Computed values

orthorhombic Sr₂CeO₄ in Pbam, orthorhombic / r²SCAN / formation energy from the elements -3.3 eV per atom